Simulation summary

crystal & space group & system & theory & remark & result \\
\hline
TiN(100) (clean surface) & - & MoOF4 adsorbed on a full inhibitor layer of bis(dimethylamino)dimethylsilane (bound by SiMe2(NMe2)2 → SiC4H12N* + C2H6N*; 1.1 per nm²), less one molecule per cell,, surface cell area 1.78 nm² & transition-state theory on r2SCAN+rVV10 & not checked against measurements; its electronic state is in doubt; with estimated vibrations & Arrhenius activation energy of molecular desorption (400 °C) 5.39 eV; log10 of the prefactor of molecular desorption in s⁻¹ (400 °C) 18.4; log10 of the rate constant of molecular desorption in s⁻¹ (250 °C) -33.6; log10 of the rate constant of molecular desorption in s⁻¹ (400 °C) -22.0; log10 of the rate constant of molecular desorption in s⁻¹ (550 °C) -14.6 \\
amorphous SiBCN with 8 at.% H (Si28B24N54C8H10 model) & - & one H2 molecule, at the diffusion bottleneck of one model cell, within a ring of 8 silicon, 3 boron and 11 nitrogen atoms, centred 1.91 Å from the nearest atom of the undistorted glass, with a closest contact of 1.86 Å between H and H & PBE0-D3(BJ) on r2SCAN+rVV10 geometries & not checked against measurements; the glass is a bond-switching model; for the intact gas, which may also react with the glass & barrier to permeation (highest point of the easiest path through the glass, relative to the free gas) 0.22 eV; barrier to diffusion (highest point of the easiest path through the glass, relative to the lowest site) 0.43 eV \\
SiH2(NMe2)2 adsorbed on Ir(111), with a quarter layer of O in fcc hollows (2×2) & - & coverage 0.98 per nm², reacted: split into SiC4H12N2 (on Ir and O), H (on O) and H (on Ir), 2 Si-H bonds opened & rev-vdW-DF2 & not checked against measurements; other products may be lower & reactive adsorption energy from the gas (negative if exothermic) -4.26 eV \\
Ga(iPr)3 adsorbed on bare Cu(111) & - & coverage 0.67 per nm², reacted: split into GaC6H14 (on Cu) and C3H7 (on Cu), 1 Ga-C bond opened & rev-vdW-DF2 & the same calculation in r2SCAN+rVV10 missed its lab check; other products may be lower & reactive adsorption energy from the gas (negative if exothermic) -1.35 eV \\
wurtzite-structure AlN with 6.25% cation-site occupancy by hafnium and 2.08% charge-compensating metal-site vacancies & - & (0001) film, equibiaxial strain +2%, one SQS realization, cell contents Al44Hf3N48 & DFT (LDA) & the same calculation in r2SCAN+rVV10 missed its lab check & optical permittivity perpendicular to c 4.74; optical permittivity along c 4.96 \\
a-InGaZnO (In:Ga:Zn = 2:1:1) & - & O atom (bonded to 3 In; 3.15 Å from the defect) at an O vacancy (charge 0; the missing O was bonded to 3 In and 1 Zn; nearest metals Zn at 1.7 Å, In at 1.8 Å, In at 2.2 Å, In at 2.6 Å and Zn at 3.5 Å) & HSE06 on r2SCAN geometries & such values missed their lab check; a learned potential made the glass & quadrupole coupling C_Q of ¹⁷O 5.59 MHz \\
Al substituting for Ru at the Σ7 (321)[-111] symmetric tilt grain boundary in CsCl-type RuAl & - & substituting on the most open Ru site, one antisite atom per 1.00 nm² & DFT-r2SCAN & not checked against measurements & segregation energy from a substitutional site in bulk RuAl (negative if bound) -0.03 eV \\
gas-phase dissociative ionization e⁻ + Hthd → (CH3)3CC(OH)CHCO⁺ + tBu + 2 e⁻ & - & parent molecule: 2,2,6,6-tetramethyl-3,5-heptanedione (enol) & B2GP-PLYP-D3(BJ)//ωB97X-D3(BJ) & this method's mean absolute error is over its lab check's limit & thermochemical threshold energy at 0 K 9.50 eV \\
gaseous HfF2(OH)2 & - & name: difluorodihydroxohafnium & CCSD(T)//ωB97X-D3(BJ) & not checked against measurements; the ion is at best metastable; a dipole-bound anion wouldn't show in this basis & adiabatic electron affinity -0.21 eV \\
amorphous HfO2 with 6.7 OH per nm² & - & reaction [C4H9S]* + HfI4 → I* + [C4H9S]HfI3 at a full inhibitor layer of butanethiol (bound by BuSH + OH* → C4H9S* + H2O; 3.3 per nm²), less one molecule per cell,, 1.19 nm² cell & rev-vdW-DF2//r2SCAN+rVV10 & not checked against measurements; from a constrained structure, not a true saddle; one patch of a glass that a learned potential made & transition-state energy (relative to the separated reactants) -1.17 eV; activation barrier (from the adsorbed state) 0.15 eV \\
R-type WS2 homobilayer switching from AbA BcB to AbA CaC stacking by interlayer sliding & - & under +2% biaxial strain, stacking listed bottom to top, anions in uppercase & HSE06-D3(BJ) on r2SCAN+rVV10 geometries & not checked against measurements & change in the electrostatic potential step (vacuum above minus below) 106.6 mV; switchable 2D polarization (half the magnitude of the change in the vertical dipole per area) 0.472 pC/m \\
monoclinic (P21/c) ZrO2 with Y on 12.5% of the cation sites, Ti on 6.25% of the cation sites and compensating vacancies on 3.12% of the O sites & - & stress-free, one quasi-random Zr26Y4Ti2O62 cell & r2SCAN+rVV10 & - & density 5.605 g/cm³; effective polar phonon frequency 330 cm-1 \\
bond scission of adsorbed Ti(C2H4)Cl3 that gives TiCl3* and C2H4* on the Al-terminated (110) surface of Al3Ti & - & - & optB88-vdW//rev-vdW-DF2 & this method puts whole depositions too far uphill & reaction energy (each species adsorbed separately) 0.50 eV \\
gas-phase reaction Ti(NMe2)3(SMe) → Ti(NMe2)3 + SMe & - & - & r2SCAN-D4//PBE0-D3(BJ) & not checked against measurements & bond dissociation enthalpy at 298 K 336.6 kJ/mol \\
gas-phase protolysis Co(acac)2 + HCl → Co(acac)Cl + Hacac & - & Hacac: acetylacetone (enol), acac: acetylacetonate & ωB97X-D3(BJ) & - & Co-O distance (reacting bond in the first reactant) 1.95 Å; Co-O Mayer bond order (reacting bond in the first reactant) 0.97; Hirshfeld charge on the Co in the first reactant 0.43 e; H-Cl distance (reacting bond in the second reactant) 1.28 Å; H-Cl Mayer bond order (reacting bond in the second reactant) 0.99 \\
O-site vacancy in amorphous quaternary In–Ga–Zn–O, In:Ga:Zn = 1:4:1 & - & sample #5, 174 atoms & HSE06 (relaxed in HSE06) + transition-state theory with r2SCAN prefactors & a learned potential made the glass; not checked against measurements & log10 of the defect's diffusivity in cm²/s (charge +2, at 100 °C) -20.6; log10 of the defect's diffusivity in cm²/s (charge +2, at 200 °C) -16.4; log10 of the defect's diffusivity in cm²/s (charge +2, at 300 °C) -13.7; log10 of the defect's diffusivity in cm²/s (charge +2, at 400 °C) -11.9 \\
amorphous SiO2 with 4.1×10¹⁴ OH/cm² & - & tetrakis(dimethylamido)hafnium adsorbed on a full inhibitor layer of bis(dimethylamino)dimethylsilane (bound by SiMe2(NMe2)2 + H* → SiC4H12N* + C2H7N; 2.1 per nm²), less one molecule per cell,, 1.45 nm² periodic slab, gas held at 10 Pa & transition-state theory on HSE06-D3(BJ)//r2SCAN+rVV10 & not checked against measurements; one patch of a glass that a learned potential made; the reference layer relaxed to a lower form; the slab has a lower form; with estimated vibrations & log10 of the equilibrium fractional coverage by the intact molecule, ignoring reactions (250 °C) -7.3 \\
BaNi2P4 & Immm & r2SCAN structure, axes a < b < c & DFT-HSE06 & - & ballistic conductance per area (across the (001) plane) 0.192 ×10¹⁵ S/m²; ballistic conductance per area (across the (100) plane) 0.209 ×10¹⁵ S/m²; ballistic conductance per area (across the (010) plane) 0.335 ×10¹⁵ S/m²; ballistic conductance per area (across the (110) plane) 0.279 ×10¹⁵ S/m²; ballistic conductance per area (across the (101) plane) 0.226 ×10¹⁵ S/m²; ballistic conductance per area (across the (011) plane) 0.308 ×10¹⁵ S/m² \\
Li + Os system (two neutral atoms in free space) & - & lowest electronic state obtained, classical binary collision, repulsive part of the potential only, energy in the centre-of-mass frame & scalar-relativistic ωB97M-V & not checked against measurements & momentum-transfer cross section (at 100 eV) 2.07 Å²; momentum-transfer cross section (at 300 eV) 1.14 Å²; momentum-transfer cross section (at 1000 eV) 0.524 Å²; momentum-transfer cross section (at 3000 eV) 0.222 Å² \\
Si (Fd-3m) with As on 1.85% of the Si sites (9.2×10²⁰ cm⁻³) & - & periodic array of neutral dopants, at the undoped r2SCAN lattice, no spin-orbit coupling & TASK on r2SCAN geometries & not checked against measurements & number of free electrons per dopant 1 \\
a-InGaZnO (In:Ga:Zn = 1:1:2) & - & In atom (neighbours O at 2.10, 2.12, 2.23, 2.24 and 2.26 Å; nearest metal Ga at 3.11 Å; 1.98 Å from the defect) at an O vacancy holding one H (charge 0; as H on metal; the missing O was bonded to 1 In, 1 Ga and 2 Zn; nearest metals In at 2.0 Å, In at 2.0 Å, Zn at 2.1 Å, Ga at 2.6 Å and Zn at 3.3 Å) & LAK on r2SCAN geometries & a learned potential made the glass; it may ionize in a larger cell; this form is never the stable one in HSE06 & net s spin on the atom (in its PAW sphere) 0.047 electrons; net p spin on the atom (in its PAW sphere) 0.033 electrons; net d spin on the atom (in its PAW sphere) 0.009 electrons \\
K + Lu system (two neutral atoms in free space) & - & most stable electronic state found & scalar-relativistic r2SCAN & - & energy of the next electron configuration found above the lowest (0.7 Å apart) 0.29 eV; energy of the next electron configuration found above the lowest (0.8 Å apart) 0.54 eV; energy of the next electron configuration found above the lowest (0.9 Å apart) 0.82 eV; energy of the next electron configuration found above the lowest (1 Å apart) 0.54 eV; energy of the next electron configuration found above the lowest (1.1 Å apart) 0.60 eV; energy of the next electron configuration found above the lowest (1.2 Å apart) 0.57 eV \\
Hg2Na3 & P42/mnm & r2SCAN-relaxed structure & PBEsol + Boltzmann transport with a constant mean free path & the same calculation in r2SCAN missed its lab check; so anisotropic that a polycrystal's value can lie far from the mean & apparent carrier density from the size of the mean Hall coefficient at 295 K 1.58 ×10²² cm⁻³; Hall mobility at 295 K per nm of mean free path 1.51 cm²/(V s) \\
IrAl & Pm-3m & free-standing 0.21 nm thick (110) film, 1 atomic layer & RPBE on rescaled r2SCAN geometries & - & density of states at the Fermi level 1.05 states/(eV atom) \\
wurtzite GaN(0001) film sandwiched between N-terminated HfN(111) electrodes under short-circuit conditions & - & thickness 8 cation planes, B1-HfN strained in plane to the ferroelectric, atomically sharp interfaces, monodomain & PBEsol with a finer k-mesh on r2SCAN+rVV10 geometries & the same calculation in r2SCAN+rVV10 missed its lab check; an electrode reconstructed; sensitive to the k-mesh; a band edge is near the Fermi level in r2SCAN+rVV10, so carriers may spill into the film; includes any change in the interface's bonding & change in the electron barrier on polarization switching (pointing away from the electrode minus toward it) -0.41 eV \\
gas-phase dissociation Si(nPr)(OMe)⁻ → Si(nPr) + OCH3⁻ & - & - & ωB97M-V//ωB97X-D3(BJ) & not checked against measurements & dissociation energy at 0 K 3.31 eV \\
a-Si3N4 with 4.3 NH2/nm² and 4.3 NH/nm² & - & reaction N-H* + Hf(NMe2)4 → N-Hf(NMe2)3* + HNMe2 (Hf(NMe2)4 = tetrakis(dimethylamido)hafnium) at a full inhibitor layer of butanal (bound by butanal → C4H8O*; 0.9 per nm²), 1.16 nm² periodic slab, gas held at 10 Pa & transition-state theory on HSE06-D3(BJ)//r2SCAN+rVV10 & not checked against measurements; its edge-sharing tetrahedra may be unusually reactive; one patch of a glass that a learned potential made; the slab has a lower form; with estimated vibrations & Arrhenius activation energy of the reaction from the adsorbed state (250 °C) 0.28 eV; log10 of the rate constant of the reaction from the adsorbed state in s⁻¹ (250 °C) 10.4; log10 of the reverse rate constant in s⁻¹ (250 °C) 11.7; log10 of the reaction probability per collision (250 °C) -2.9 \\
AlClF* dissociation to AlF* + Cl* on the RhAl(110) surface exposing both Al and Rh & - & - & harmonic transition-state theory on optB88-vdW//rev-vdW-DF2 & the same calculation in rev-vdW-DF2 missed its lab check on barriers & log10 of the forward rate constant in s⁻¹ (200 °C) 9.7; log10 of the forward rate constant in s⁻¹ (300 °C) 10.3; log10 of the forward rate constant in s⁻¹ (400 °C) 10.7; log10 of the backward rate constant in s⁻¹ (300 °C, per site at unit coverages) 11.1 \\
5-atom Sn cluster on clean beta-phase Mo2N(001) & - & most stable cluster geometry obtained, surface reaction not included & DFT-PBEsol & the same calculation in r2SCAN+rVV10 missed its lab check; the program warned about an electronic state & binding energy per atom against free atoms (positive if bound) 4.50 eV \\
H-covered Si(110) & - & reaction PH3(g) + H* → PH2* + H2(g) (exchange with a surface group; the two bonds swap partners) at a surface Si atom, 1.25 nm² cell & ωB97M-V//r2SCAN+rVV10 & not checked against measurements & adsorption energy before reaction (negative if bound) -0.17 eV; reaction energy (from the separated reactants to the separated products) -0.11 eV; reaction energy (from the separated reactants to the adsorbed products, before desorption) -0.15 eV; desorption energy of the gaseous product 0.04 eV \\
tetragonal (P42/nmc) ZrO2 with Ce on 6.25% of the cation sites & - & clamped to the polar phase's (111) plane at +2% biaxial strain, in its own lowest orientation, one quasi-random Zr30Ce2O64 cell & r2SCAN+rVV10 & the tetragonal cell is distorted, and is tetragonal only on average & mean Bader charge of Ce 2.42 e; mean Bader charge of Zr 2.69 e; mean Bader charge of O -1.34 e \\
the reaction SiCl2N(C(CH3)(NCH3))(CH3)* → SiClN(C(CH3)(NCH3))(CH3)* + Cl* on Si-terminated NiSi2(111) & - & - & harmonic transition-state theory on r2SCAN+rVV10//rev-vdW-DF2 & the same calculation in rev-vdW-DF2 missed its lab check on barriers & log10 of the forward rate constant in s⁻¹ (200 °C) 8.8; log10 of the forward rate constant in s⁻¹ (300 °C) 9.5; log10 of the forward rate constant in s⁻¹ (400 °C) 9.9; log10 of the backward rate constant in s⁻¹ (300 °C, per site at unit coverages) 6.3 \\